Simulation summary

[transition-state theory on rev-vdW-DF2//r2SCAN+rVV10] amorphous InGaZnO4 with an areal OH density of 6.9 groups/nm², reaction O-GaEt2* + H2O → O-GaEt(OH)* + C2H6 (co-reactant's ligand exchange; following O-H* + GaEt3 → O-GaEt2* + C2H6; the grafted Ga is bonded to two O of the surface), 1.16 nm² supercell (remark: r2SCAN+rVV10 missed its lab check on barriers; a lower path may exist; one patch of a glass that a learned potential made): log10 of the rate of crossing the barrier in s⁻¹ (from the gas at 1 Torr, per free site, 100 °C) = -4.5, log10 of the rate of crossing the barrier in s⁻¹ (from the gas at 1 Torr, per free site, 200 °C) = -3.2, log10 of the rate of crossing the barrier in s⁻¹ (from the gas at 1 Torr, per free site, 300 °C) = -2.4, log10 of the rate of crossing the barrier in s⁻¹ (from the gas at 1 Torr, per free site, 400 °C) = -1.8
[r2SCAN+rVV10] wurtzite Al0.67Sc0.33N with 16.7% La on the cation sublattice, (0001)-oriented film at +1% biaxial strain, single Al24Sc16La8N48 special quasirandom structure: volume per cation site = 26.29 Å³, c/a ratio = 1.477, mean internal parameter u = 0.4051, mean in-plane stress (positive if tensile) = 2.0 GPa
[HISS] O vacancy near the monoclinic-HfO2(001)/amorphous-SiO2 interface, d = 0.2 Å from interface 1 into m-HfO2 (remark: one site in one model; one charge is only metastable; the defect moves or rebonds away from this site; the same calculation in HSE06 missed its lab check): transition level above valence band of monoclinic HfO2 (+2/+1) = 7.07 eV
[B3LYP-D4/C-PCM with no outer waters] C5H11NO2S in aqueous solution, singlet, protonated at amine N; ligand, in any protonation state: L-methioninate: N-H bond length of the most positive H = 1.028 Å, zero-point energy = 437.8 kJ/mol
[transition-state theory on rev-vdW-DF2//r2SCAN+rVV10] a-SiO2 slab with 4.1 surface OH per nm², reaction [CHO2]* + HfCl4 → Cl* + [CHO2]HfCl3 at a full inhibitor layer of HCOOH (bound by HCOOH + OH* → CHO2* + H2O; 4.1 per nm²), cell footprint 1.45 nm², gas pressure set to 10 Pa (remark: not checked against measurements; from a constrained structure, not a true saddle; one patch of a glass that a learned potential made; the slab has a lower form; with estimated vibrations): Arrhenius activation energy of the reaction from the adsorbed state (250 °C) = 1.35 eV, log10 of the rate constant of the reaction from the adsorbed state in s⁻¹ (250 °C) = 0.1, log10 of the reverse rate constant in s⁻¹ (250 °C) = 3.9, log10 of the reaction probability per collision (250 °C) = -8.1
[r2SCAN on r2SCAN+rVV10 geometries] bare Cu(111) surface, Si atom (in ClSi; bonded to Cl, and to 3 Cu of the surface) of reacted SiCl2 (split into ClSi (on Cu) and Cl (on Cu)), at a coverage of 1.14/nm² (remark: other products may be lower): Bader charge of Si (ground state) = 1.01 e, Bader charge of Si (with the core hole, counting its charge) = 0.24 e, adsorbate's gain of Bader electrons with the core hole (which overstates the charge transfer) = 1.56
[harmonic transition-state theory on r2SCAN+rVV10//rev-vdW-DF2] the reaction Mo(NH2)F6* → Mo(NH2)F5* + F* on Mo/N-terminated β-Mo2N(001) (remark: the same calculation in rev-vdW-DF2 missed its lab check on barriers; may include the slab's own magnetism; the program warned about an electronic state): log10 of the forward rate constant in s⁻¹ (200 °C) = 12.1, log10 of the forward rate constant in s⁻¹ (300 °C) = 12.4, log10 of the forward rate constant in s⁻¹ (400 °C) = 12.5, log10 of the backward rate constant in s⁻¹ (300 °C, per site at unit coverages) = 2.2
[harmonic transition-state theory on r2SCAN+rVV10//rev-vdW-DF2] loss of one O atom from adsorbed OBO to the Ir(211) surface, leaving BO* and O* (remark: the same calculation in rev-vdW-DF2 missed its lab check on barriers; the barrier may be too low, as DFT didn't follow the whole path): log10 of the forward rate constant in s⁻¹ (200 °C) = 1.2, log10 of the forward rate constant in s⁻¹ (300 °C) = 3.2, log10 of the forward rate constant in s⁻¹ (400 °C) = 4.5, log10 of the backward rate constant in s⁻¹ (300 °C, per site at unit coverages) = 5.0
[r2SCAN on HSE06 geometries] m-hafnium dioxide, Mo_i center, charge +1, spin 1/2, about C1 symmetry, nucleus: O with 3 Hf at 2.03 to 2.12 Å, 2.93 Å from the atom with the most spin: quadrupole coupling eQVzz/h of ¹⁷O = 0.76 MHz, net spin on the atom (in its Voronoi cell) = 0.032 electrons
[CCSD(T)//ωB97X-D3(BJ)] gaseous PtBr, name: platinum monobromide (remark: not checked against measurements): adiabatic ionization energy = 9.32 eV
[HSE06+D3(BJ)//r2SCAN+rVV10] 2-atom Au nanocluster on adsorbate-free beta-Si3N4(0001), no reaction with the surface (remark: the same calculation in r2SCAN+rVV10 missed its lab check; the surface is metastable, as it has a lower form; the flat form isn't level): energy of the heaped or upright form less the flat-lying form = 0.76 eV
[r2SCAN+rVV10] bare Mo(110), reaction Ru(tmm)(CO)3 → Ru(tmm)(CO)2* + CO* (Ru(tmm)(CO)3 = tricarbonyl(trimethylenemethane)ruthenium) at a full inhibitor layer of acetic acid (bound by AcOH → C2H3O* + O* + ½ H2; 3.9 per nm²), 1.54 nm² cell (remark: not checked against measurements; from a constrained structure, not a true saddle): transition-state energy (relative to the separated reactants) = 0.54 eV, activation barrier (from the adsorbed state) = 1.06 eV, shift of the transition-state energy by the inhibitor (inhibited less uninhibited surface, each at its best site) = 5.89 eV
[rev-vdW-DF2//PBE0-D3(BJ)] gas-phase reaction SiH3OCH(CH2N(CH3)2)(CH3) → CH3N(CH2)CH3 + SiH3OCHCH3 (remark: not checked against measurements): reaction enthalpy at 298 K = 308.7 kJ/mol
[r2SCAN meta-GGA] oxygen atom at a regular site near the amorphous SiO2/amorphous InGaZnO4 interface, 1.3 Å into the amorphous InGaZnO4 from interface 1, total charge +1, reaction: O-H → H on another O, sought towards the channel's middle (remark: one path at one site in one model; may include a change elsewhere in the stack; not checked against measurements): forward barrier = 0.86 eV, reverse barrier = 0.53 eV, reaction energy (final less initial state) = 0.33 eV
[r2SCAN meta-GGA] amorphous oxide with a metal composition of In:Ga:Zn = 5:1:6, Zn atom (neighbours O at 1.97, 1.98 and 1.98 Å; H at 1.59 Å; nearest metal Zn at 2.84 Å; 1.59 Å from the defect) at an O vacancy holding one H (charge -1; as H on metal; the missing O was bonded to 2 In and 2 Zn; nearest metals In at 1.6 Å, In at 1.9 Å, In at 2.5 Å, Zn at 2.5 Å and Zn at 2.8 Å) (remark: not checked against measurements; a learned potential made the glass; it may ionize in a larger cell; metals trap two of the electrons, and in HSE06 such forms are almost never as stable as charge +1; includes a lasting rearrangement of the glass; without the cell's charged background, about 0.2 eV higher per unit of positive charge; with the core hole its sign may differ): initial-state Zn 1s binding-energy shift (relative to its element's mean in the defect-free film) = 0.32 eV, initial-state Zn 1s binding-energy shift (relative to the same atom without the defect) = 0.61 eV
[PBE0-D3(BJ)] gas-phase reaction InH2Et → InH3 + C2H4 (remark: not checked against measurements): reaction enthalpy at 298 K = 111.8 kJ/mol, reaction entropy at 298 K and 1 bar = 123 J/(mol K)
[r2SCAN meta-GGA] t-Hf0.5Zr0.5O2 (space group P42/nmc) with uncompensated vacancies on 3.12% of the O sublattice, in-plane lattice fixed to the polar phase's (111) plane at -2% biaxial strain, most stable orientation of this phase, one Hf16Zr16O62 special quasirandom structure (remark: not checked against measurements; the tetragonal cell is distorted, and is tetragonal only on average): shortest edge of the pseudocubic cell = 5.112 Å, middle edge of the pseudocubic cell = 5.114 Å, longest edge of the pseudocubic cell = 5.276 Å
[GGA-PBEsol] tetragonal Re2Al (No. 139), Re randomly substituted for Al, Al-site fraction 19%, overall site fraction 6.2/100: typical distance from Al to the nearest Al = 2.94 Å, typical distance from Al to the nearest Re = 2.62 Å, typical distance from Re to the nearest Re = 2.62 Å
[r2SCAN+rVV10] Ge(110) with adsorbed H covering the rest of the surface, band of the bend of GeH bonded to three Ge (2 modes per cell) at the reacting site before the step GeH4(g) → GeH3* + H* (at two bonded surface atoms (bare Ge and bare Ge)), 1.4 nm² surface cell (remark: not checked against measurements; this method's intensities are noisy on Si and Ge, and weak ones by twofold or more): infrared intensity (per cell, field normal to the surface) = 0.6 km/mol
[PW6B95-D3(BJ)//ωB97X-D3(BJ)] post-reaction complex of the ligand exchange AlH(CH3)2 + BCl3 → AlH(CH3)Cl + BCl2CH3 in the gas phase, S = 0 (remark: not checked against measurements): enthalpy at 298 K relative to the separated reactants = -214.3 kJ/mol
[r2SCAN ΔSCF] amorphous oxide with a metal composition of In:Ga:Zn = 1:1:4, Ga atom (with a share of the trapped electrons; neighbours O at 1.88, 1.96 and 2.00 Å; nearest metal In at 2.77 Å; 4.32 Å from the defect) at an O vacancy holding one H (charge -1; as H on metal; the missing O was bonded to 1 In and 2 Zn; nearest metals Zn at 1.9 Å, Zn at 1.9 Å, In at 2.5 Å, Zn at 3.0 Å and Ga at 3.1 Å) (remark: not checked against measurements; a learned potential made the glass; metals trap two of the electrons, and in HSE06 such forms are almost never as stable as charge +1; includes a lasting rearrangement of the glass; without the cell's charged background, about 0.2 eV higher per unit of positive charge): core-level Ga 2p binding-energy shift (relative to its element's mean in the defect-free film) = 0.06 eV
[binary-encounter-Bethe (BEB) theory on Hartree-Fock orbitals with an ωB97M-V threshold] gaseous PdOBr, name: bromooxopalladium (remark: not checked against measurements; its ionization threshold is unsure; Hartree-Fock's electronic state may differ from DFT's): total electron-impact ionization cross section at 10 eV = 0.00829 Å², total electron-impact ionization cross section at 12 eV = 0.784 Å², total electron-impact ionization cross section at 15 eV = 2.17 Å², total electron-impact ionization cross section at 20 eV = 4.44 Å², total electron-impact ionization cross section at 30 eV = 7.37 Å², total electron-impact ionization cross section at 50 eV = 9.66 Å²
[PBE0-D3(BJ) on r2SCAN+rVV10 geometries] AlN (amorphous), reaction Al-N + H2 → Al-H + H-N of one molecule with one Al-N bond, for one 2.04 Å bond chosen for a low-energy transition state, attacked Al bonded to 4 N, leaving N bonded to 4 Al at 87°, 114° and 116° to that bond (remark: the same calculation in r2SCAN+rVV10 missed its lab check on reaction energies; a learned potential made the glass; the search is unsure in glasses with a metal): reaction energy (from the free gas and the empty glass, negative if favourable) = -0.06 eV
[ωB97M-V//ωB97X-D3(BJ)] gaseous ZnMe(SiH3), name: methyl(silyl)zinc (remark: not checked against measurements; the ion is at best metastable): adiabatic electron affinity = -0.09 eV, anion vertical detachment energy = 0.54 eV
[transition-state theory on rev-vdW-DF2//r2SCAN+rVV10] pristine TiN(100), tetrakis(dimethylamido)hafnium adsorbed on a full inhibitor layer of bis(dimethylamino)dimethylsilane (bound by SiMe2(NMe2)2 → SiC4H12N* + C2H6N*; 1.1 per nm²), less one molecule per cell,, surface cell area 1.78 nm² (remark: not checked against measurements; with estimated vibrations): Arrhenius activation energy of molecular desorption (250 °C) = 2.58 eV, log10 of the rate constant of molecular desorption in s⁻¹ (150 °C) = -6.4, log10 of the rate constant of molecular desorption in s⁻¹ (250 °C) = -0.5, log10 of the rate constant of molecular desorption in s⁻¹ (350 °C) = 3.5
[r2SCAN+rVV10] bare (001) face of TiSi2 in the C54 structure (Strukturbericht notation), reaction [C2H3O2]* + Ru(tmm)(CO)3 → [C2H3O2]Ru(tmm)(CO)2* + CO (Ru(tmm)(CO)3 = tricarbonyl(trimethylenemethane)ruthenium) at a full inhibitor layer of acetic acid (bound by AcOH → C2H3O2* + H*; 3.2 per nm²), surface cell area 1.57 nm² (remark: not checked against measurements; the slab has a lower form): transition-state energy (relative to the separated reactants) = 1.13 eV, activation barrier (from the adsorbed state) = 1.88 eV, reaction energy (from the separated reactants to the adsorbed products) = -0.52 eV, reaction energy (from the separated reactants to the separated products) = 0.61 eV
[BEEF-vdW on rescaled rev-vdW-DF2 geometries] a layer of atomic F on the Rh(111) surface, 10.6 F atoms/nm² (remark: the same calculation in rev-vdW-DF2 missed its lab check on pure metals): mean adsorption energy per F atom (F taken from gaseous HF minus ½ H2, negative if exothermic) = 0.35 eV
[PBE0-D3(BJ) on r2SCAN+rVV10 geometries] Si2N2O (amorphous), reaction Si-N + H2O → Si-OH + H-N of one molecule with one Si-N bond, for a single 1.87 Å bond selected for a low-lying final state, target Si attached to 1 O and 3 N, leaving N 3-fold coordinated by Si at 89° and 153° to the bond (remark: a learned potential made the glass; the highest of 2 saddles; a higher saddle may lie on the way): computed gap of the cell at Γ (at the transition state) = 5.11 eV
[CCSD(T)//ωB97X-D3(BJ)] dissociative attachment process e + AsOCl2 → Cl + AsOCl⁻ in the gas phase (remark: not checked against measurements): thermochemical threshold energy at 0 K = -0.51 eV
[HSE06 on r2SCAN geometries] amorphous oxide with a metal composition of In:Ga:Zn = 2:1:2, O atom (bonded to 1 In, 1 Ga and 1 Zn at 1.83 to 2.28 Å), defect-free, melt-quenched sample 4 (remark: such values missed their lab check; a learned potential made the glass): quadrupole coupling C_Q of ¹⁷O = 4.81 MHz
[B2GP-PLYP-D3(BJ)//ωB97X-D3(BJ)] gas-phase dissociative electron attachment e⁻ + SnH2Me2 → SnH2Me + CH3⁻ (remark: not checked against measurements): thermochemical threshold energy at 0 K = 2.95 eV
[r2SCAN meta-GGA] amorphous In-Zn oxide (In:Zn = 1:3), O atom (neighbours Zn at 1.97 Å (which has 4 O), Zn at 2.00 Å (4 O), Zn at 2.05 Å (4 O), Zn at 2.16 Å (4 O); 1.97 Å from the defect) at an O vacancy (charge +2; the missing O was bonded to 2 In and 2 Zn; nearest metals Zn at 1.8 Å, Zn at 2.4 Å, In at 2.6 Å, Zn at 2.6 Å and In at 2.7 Å) (remark: not checked against measurements; a learned potential made the glass; without the cell's charged background, about 0.2 eV higher per unit of positive charge; with the core hole its sign may differ): initial-state O 1s binding-energy shift (relative to its element's mean in the defect-free film) = 0.81 eV, initial-state O 1s binding-energy shift (relative to the same atom without the defect) = 0.69 eV